1. wurtzite CdS in P63mc, (11-20) surface, 10.3 Å film: HSE06@PBE theoretical band gap 2.67 eV [experiment: bulk CdS (hexagonal, P63mc): band gap 2.42 eV]